DFT results

## Ga$_{2}$Al$_{2}$P$_{3}$As (P3m1, #156)
GGA-PBEsol results
remark: doubtful
low-frequency dielectric constant: 12.0